DFT results

crystal & symmetry & method & volume [Å³/atom] \\
\hline
CuPS$_{4}$ & C2/c, No. 15 & r²SCAN+rVV10 & 24.1 \\
HfTiCr$_{4}$ & F-43m, No. 216 & r²SCAN & 13.9 \\